First-principles data

With r2SCAN+rVV10 shifted to the HSE06 gap, we obtain for triclinic C$_{17}$H$_{16}$BrNO$_{3}$S (space group P-1) a refractive index at 589 nm for light polarized at 26° to a of 1.73, an index of refraction at 589 nm for light polarized 38° from the c-axis of 1.84 and a n (λ = 589 nm, E at 43° to b) of 1.89.

Calculations on Li2SrMnCl6 (space group R3) with r2SCAN+U shifted to the HSE06 gap yield a n$_{⊥c}$ (λ = 589 nm) of 1.74 and a RI at 589 nm (along c) of 1.73.

With r2SCAN+rVV10 shifted to the HSE06 gap, we obtain for tetragonal Fr$_{3}$PtH$_{5}$ (space group P4/mbm) a n$_{⊥c}$ (λ = 589 nm) of 2.00 and a RI at 589 nm (along c) of 2.02.

Calculations on tetragonal Tl$_{2}$HgGeTe$_{4}$ (space group I-42m) with r2SCAN+rVV10 shifted to the HSE06 gap yield a n$_{⊥c}$ (λ = 589 nm) of 3.71 and a RI at 589 nm (along c) of 4.57.

Calculations on monoclinic Fe$_{2}$TiO$_{4}$ (space group P2$_{1}$) with r2SCAN+U shifted to the HSE06 gap yield a refractive index at 589 nm for light polarized at 32° to a of 2.44, a refractive index n along [010] at λ = 589 nm of 2.46 and an index of refraction at 589 nm for light polarized 26° from the c-axis of 2.51.

With r2SCAN+U shifted to the HSE06 gap, we obtain for trigonal InAlVF$_{6}$ (space group P312) a n$_{⊥c}$ (λ = 589 nm) of 1.60 and a RI at 589 nm (along c) of 1.58.

With r2SCAN shifted to the HSE06 gap, we obtain for monoclinic Ca$_{2}$Te$_{2}$O$_{7}$ (space group Cm) an index of refraction at 589 nm for light polarized 22° from the c-axis of 1.90, a refractive index n along [010] at λ = 589 nm of 1.92 and a refractive index at 589 nm for light polarized at 22° to a of 2.05.

With r2SCAN shifted to the HSE06 gap, we obtain for orthorhombic Na$_{3}$Gd$_{2}$(BO$_{3}$)$_{3}$ (space group Amm2) a refractive index along the a axis at 589 nm of 1.75, a refractive index n along [010] at λ = 589 nm of 1.76 and a RI at 589 nm (along c) of 1.74.